Calculated properties

Compound & Symmetry & Theory & Result \\
\hline
BaZrF6 & R-3 & r2SCAN meta-GGA & minimum zirconium–fluorine bond distance d_min 2.02 Å; minimum barium–fluorine bond distance d_min 2.79 Å \\
Ba2Mg4InGa3 & P-4m2 & r2SCAN meta-GGA & minimum magnesium–gallium bond distance d_min 2.77 Å; minimum magnesium–indium bond distance d_min 2.89 Å; minimum barium–magnesium bond distance d_min 3.64 Å \\
Ba2AuO4 & I4/mmm & r2SCAN meta-GGA & minimum gold–oxygen bond distance d_min 2.04 Å; minimum barium–oxygen bond distance d_min 2.61 Å \\
Rb2MoS3 & P-1 & r2SCAN+rVV10 & minimum molybdenum–sulfur bond distance d_min 2.24 Å; minimum rubidium–sulfur bond distance d_min 3.29 Å \\
EuGa2Br8 & C2/m & r2SCAN+rVV10 & minimum gallium–bromine bond distance d_min 2.30 Å; minimum europium–bromine bond distance d_min 2.98 Å \\
Hf3Co2RhAl3 & P-62m & r2SCAN meta-GGA & minimum rhodium–aluminum bond distance d_min 2.50 Å; minimum cobalt–aluminum bond distance d_min 2.61 Å; minimum hafnium–cobalt bond distance d_min 2.71 Å \\
Fr2NiH4 & P42/mnm & r2SCAN meta-GGA & minimum nickel–hydrogen bond distance d_min 1.52 Å; minimum francium–hydrogen bond distance d_min 3.16 Å \\
K2NaAsCl6 & R-3 & r2SCAN+rVV10 & minimum arsenic–chlorine bond distance d_min 2.49 Å; minimum sodium–chlorine bond distance d_min 2.71 Å; minimum potassium–chlorine bond distance d_min 3.11 Å \\
Na3Ho3TeS8 & R-3m & r2SCAN meta-GGA & minimum tellurium–sulfur bond distance d_min 2.67 Å; minimum holmium–sulfur bond distance d_min 2.72 Å; minimum sodium–sulfur bond distance d_min 2.90 Å \\
Sc2Pd3 & Cmcm & r2SCAN meta-GGA & minimum scandium–palladium bond distance d_min 2.67 Å \\
Cs3Ac3ThSe8 & R-3m & r2SCAN+rVV10 & minimum thorium–selenium bond distance d_min 2.94 Å; minimum actinium–selenium bond distance d_min 3.10 Å; minimum cesium–selenium bond distance d_min 3.65 Å \\
CuPd2Te2 & Ibam & r2SCAN meta-GGA & minimum copper–tellurium bond distance d_min 2.67 Å; minimum palladium–tellurium bond distance d_min 2.70 Å \\
Mg(BH4)2 & F222 & r2SCAN meta-GGA & minimum boron–hydrogen bond distance d_min 1.22 Å; minimum magnesium–hydrogen bond distance d_min 2.01 Å \\
C11H12N4O8Zn2 & P-1 & r2SCAN+rVV10 & minimum oxygen–hydrogen bond distance d_min 0.98 Å; minimum carbon–hydrogen bond distance d_min 1.08 Å; minimum carbon–oxygen bond distance d_min 1.22 Å; minimum carbon–nitrogen bond distance d_min 1.32 Å; nearest-neighbour C–C distance 1.33 Å; minimum zinc–oxygen bond distance d_min 1.94 Å \\
ZnGe2Cl6 & C2/c & r2SCAN+rVV10 & minimum zinc–chlorine bond distance d_min 2.27 Å; minimum germanium–chlorine bond distance d_min 2.31 Å \\
LiAsSe2 & P1 & r2SCAN meta-GGA & minimum arsenic–selenium bond distance d_min 2.36 Å; minimum lithium–selenium bond distance d_min 2.61 Å \\
KTl2Pb2Br7 & Imm2 & r2SCAN+rVV10 & minimum lead–bromine bond distance d_min 2.84 Å; minimum thallium–bromine bond distance d_min 3.23 Å; minimum potassium–bromine bond distance d_min 3.38 Å \\
LiTl(BF4)2 & R-3 & r2SCAN meta-GGA & minimum boron–fluorine bond distance d_min 1.40 Å; minimum lithium–fluorine bond distance d_min 2.03 Å; minimum thallium–fluorine bond distance d_min 2.89 Å \\
Ca2GaGe3 & Cm & r2SCAN meta-GGA & minimum gallium–germanium bond distance d_min 2.56 Å; nearest-neighbour Ge–Ge distance 2.63 Å; minimum calcium–germanium bond distance d_min 3.10 Å \\
TiV2Au & P42/mmc & r2SCAN meta-GGA & nearest-neighbour V–V distance 2.46 Å; nearest-neighbour Ti–Ti distance 2.50 Å; minimum vanadium–gold bond distance d_min 2.77 Å \\
FeNi2 & I4/mmm & r2SCAN meta-GGA & nearest-neighbour Ni–Ni distance 2.47 Å; minimum iron–nickel bond distance d_min 2.50 Å \\
C12H6F4 & P-1 & r2SCAN+rVV10 & minimum carbon–hydrogen bond distance d_min 1.09 Å; nearest-neighbour C–C distance 1.21 Å; minimum carbon–fluorine bond distance d_min 1.33 Å \\
TlAgCu2Br4 & I222 & r2SCAN+rVV10 & minimum copper–bromine bond distance d_min 2.27 Å; minimum silver–bromine bond distance d_min 2.72 Å; minimum thallium–bromine bond distance d_min 3.36 Å \\
La2Ga3Ge & Pmm2 & r2SCAN meta-GGA & nearest-neighbour Ga–Ga distance 2.43 Å; minimum gallium–germanium bond distance d_min 2.47 Å; minimum lanthanum–gallium bond distance d_min 3.31 Å; minimum lanthanum–germanium bond distance d_min 3.31 Å \\